Simulation summary

amorphous phase of GeO2, reaction Ge-O + HBr → Ge-Br + H-O of one molecule with one Ge-O bond, one representative site, d(Ge–O) = 1.76 Å, ∠Ge–O–Ge = 116°, attacked Ge bound to 4 O, leaving O to 2 Ge by transition-state theory on r2SCAN+rVV10 (remark: not checked against measurements; a learned potential made the glass; the highest of 2 saddles; rough, as the saddle's unstable mode wasn't resolved; the attacked bond doesn't fully break; no tunnelling or back reaction) => log10 of the prefactor in s⁻¹ (including the zero-point term, 900 °C) 11.5
oxygen interstitial (O_i) in amorphous In-Ga oxide with In:Ga = 2:1, mean value over the sites by HISS (remark: a learned potential made the glass; not checked against measurements; it may sooner change its charge at most sites; a lower hop is often missed) => lowest single-hop barrier (charge 0, the O-O bond passes to another pair of O) 1.74 eV
Ge-O hydrolysis step in acidic wet etching of SiGe (modeled by the GeH(SiH3)2-OH cluster) with aqueous H3O⁺, microsolvated by 3 extra waters, 1 mol/L etchant, associative route by ωB97M-V/SMD//B3LYP-D4 (remark: this method missed its lab check) => gas-phase electronic part of the Gibbs energy barrier at 25 °C -76.8 kJ/mol, continuum solvation part of the Gibbs energy barrier at 25 °C 48.1 kJ/mol, zero-point part of the Gibbs energy barrier at 25 °C -0.5 kJ/mol, thermal enthalpy part of the Gibbs energy barrier at 25 °C 0.8 kJ/mol, entropic (-TΔS) part of the Gibbs energy barrier at 25 °C 51.4 kJ/mol
amorphous indium-gallium oxide (1:1 In:Ga), In atom (bonded to 5 O; 3.63 Å from the defect) at an O vacancy (charge 0; the missing O was bonded to 3 In and 1 Ga; nearest metals In at 1.7 Å, Ga at 1.8 Å, In at 2.2 Å, In at 2.6 Å and Ga at 3.0 Å) by r²SCAN (remark: such values missed their lab check, which had only other elements; a learned potential made the glass) => quadrupole coupling C_Q of ¹¹⁵In -124 MHz, field-gradient asymmetry η 0.59
clean TiN(100), reaction ZnEt* → Zn* + Et* (further dissociation; following ZnEt2 → ZnEt* + Et*; the grafted Zn is bonded to one N of the surface), 1.16 nm² surface cell by r2SCAN+rVV10 => zero-point correction to the activation barrier (from the start of the path) -0.02 eV
β-gallium sesquioxide in C2/m, (Ga_i–Mg_Ga) defect complex, charge +1, spin 1/2, on the Ga site with 6 O at a mean 2.00 Å, about C1 symmetry, nucleus: Ga with 4 O at 1.82 to 2.21 Å and 1 Ga at 2.48 Å, part of the defect and with the most spin by r2SCAN on HSE06 geometries (remark: this charge is never the stable one; the isotropic part lacks core polarization; in a test radical the isotropic part was over 25% off the all-electron value) => isotropic ⁶⁹Ga hyperfine coupling a 2234 MHz, axial ⁶⁹Ga hyperfine coupling b (A∥ = a + 2b) 71.3 MHz
W in Im-3m, solute Mn on the (110) surface, unreconstructed, with the step along [1-11], on the vicinal (5 4 -1) surface with terraces 11.6 Å wide, one Mn per 8.2 Å of step, with Mn attached to the step as an adatom by GGA-PBEsol => magnetic moment of Mn 3.4 μB
bixbyite diindium trioxide in Ia-3, (O_i–Zr_In) defect complex, charge 0, spin 1/2, on the In site with 6 O at a mean 2.19 Å, about C1 symmetry, nucleus: In with 6 O at 2.13 to 2.27 Å, 3.11 Å from the atom with the most spin by HSE (remark: this charge is never the stable one; the isotropic part lacks core polarization) => principal ¹¹⁵In hyperfine value (smallest in size) -44.9 MHz, principal ¹¹⁵In hyperfine value (middle in size) -45.4 MHz, principal ¹¹⁵In hyperfine value (largest in size) -49.0 MHz
a-Si2N2O terminated by NH2 (1.7 nm⁻²), OH (3.4 nm⁻²) and NH (3.4 nm⁻²), C atom (bonded to 3 H and Al; one of 2 alike) of intact adsorbed AlMe2Cl, adsorbed at a surface density of 0.85 × 10¹⁴ per cm² by r2SCAN+rVV10 (remark: one small patch, and a learned potential made the glass; the surface is metastable, as it has a lower form) => shortest bond length C-H 1.09 Å, longest bond length C-H 1.10 Å, bond length C-Al 1.95 Å, height above the adsorbate-free surface's top heavy atom 1.1 Å
α-cristobalite SiO2(101) with a single-silanol density of 4.9 nm⁻², band of the antisymmetric Ti-Cl stretch of Cl bonded to Ti (mixed with the bend of OH bonded to Hf and Ti; Hf-O stretch of OH bonded to Hf and Ti; the higher in wavenumber of 2 such; one mode per cell) at the reacting site after the step Hf-O-H* + TiCl4 → Hf-O-TiCl3* + HCl (earlier: HfCl4 binds at O-H and loses Cl as HCl, then H2O replaces the grafted group's Cl with OH, releasing HCl (three times)), cell area 1.6 nm² by GGA-PBEsol (remark: not checked against measurements; the product may have lower forms; rough, from few k-points) => infrared intensity (per cell, summed over both in-plane directions) 7.7 km/mol
(001) surface of monoclinic HfO2, hydroxylated with 7.6 bridging OH per nm², reaction O-H* + O-SiH(NMe2)2* → (O)2SiH(NMe2)* + HNMe2 (later ligand exchange; following O-H* + SiH(NMe2)3 → O-SiH(NMe2)2* + HNMe2; the grafted Si is bonded to one O of the surface), 1.06 nm² supercell by r2SCAN+rVV10 => zero-point correction to the activation barrier 0.00 eV, zero-point correction to the reaction energy (to the separated products) -0.03 eV
HfO2 in the tetragonal P42/nmc phase with 12.5% cerium substitution on the cation sublattice, Hf28Ce4O64 SQS supercell, one configuration, matched to the polar phase's (001) plane at -2% biaxial strain, own lowest-energy orientation by HSE06 on r2SCAN+rVV10 geometries (remark: the same calculation in r2SCAN+rVV10 missed its lab check; the tetragonal cell is distorted, and is tetragonal only on average) => energy relative to the polar Pca21 film 30.4 meV per formula unit